First-principles data

According to rev-vdW-DF2, the band of the B-O stretch of O bonded to B and Si (mixed with the symmetric B-O stretch of OH bonded to B; one mode per cell) at the reacting site before the step B-O-H* + HfCl4 → B-O-HfCl3* + HCl (earlier: BCl3 binds at O-H and loses Cl as HCl, then H2O replaces the grafted group's Cl with OH, releasing HCl (twice)) on α-cristobalite SiO2(101) with 4.9 single silanols per nm² (1.6 nm² cell) (remark: not checked against measurements) has an infrared band strength per cell for out-of-plane polarisation of 240 km/mol.